| crystal | system | method | remark | stretched Al-I bond length in the TS geometry (bond breaking) [Å] | magnitude of the imaginary vibrational wavenumber at the saddle point, slab kept rigid [cm^-1] | net atomic Bader charges summed over the adsorbate in the transition state [e] | ΔE_ZPE‡ for the forward reaction [eV] |
|---|---|---|---|---|---|---|---|
| reaction AlI3* → AlI2* + I* on Al-terminated θ-CuAl2(001) precovered with 2.2 acac per nm² | 1.83 nm² cell, acac: acetylacetonate | rev-vdW-DF2 | the layer has a lower arrangement that the search missed; the surface itself rearranges; the layer rearranges into a higher form than its reference, and a lower one may exist | 3.14 | 49 | -1.15 | -0.02 |